First-principles data

| Crystal | Space group | Functional | Result |
|---|---|---|---|
| CsNa2TaSeS3 | Cm | PBEsol | average S nearest-neighbor distance 2.271 Å; average Se nearest-neighbor distance 2.416 Å |
| Ag4C4N4TeS3 | Pm | r2SCAN | average S nearest-neighbor distance 1.646 Å; average Te nearest-neighbor distance 2.026 Å |
| AgGaP2Se4S2 | C2 | HSE06+D3 | average S nearest-neighbor distance 2.018 Å; average Se nearest-neighbor distance 2.193 Å |
| As4O2Se3S | Cm | HSE06+D3 | average S nearest-neighbor distance 2.213 Å; average Se nearest-neighbor distance 2.408 Å |
| La4Se7S | P1 | HSE06 | average S nearest-neighbor distance 2.941 Å |
| Sr2Cu2In2Se5S | Cm | r2SCAN | average S nearest-neighbor distance 2.322 Å; average Se nearest-neighbor distance 2.470 Å |
| Ca4GeTe2S3 | C2 | HSE06 | average S nearest-neighbor distance 2.669 Å; average Te nearest-neighbor distance 2.972 Å |
| Ag6P2Te7S | Pm | r2SCAN | average S nearest-neighbor distance 2.073 Å; average Te nearest-neighbor distance 2.495 Å |
| La2SeS3 | Imm2 | HSE06 | average S nearest-neighbor distance 2.619 Å |
| Sn2SiS4 | Cm | HSE06 | average S nearest-neighbor distance 2.126 Å |